Within DFT (r2SCAN), an isolated Hf impurity in Ni3CoSi8 (space group Pm-3m, no. 221) is found to have a dilute heat of solution of Hf of 0.32 eV, a solution energy of Hf referenced to its chemical potential at saturation of 2.20 eV and a V(cell with one Hf solute) − V(pristine cell) of 12.6 Å³.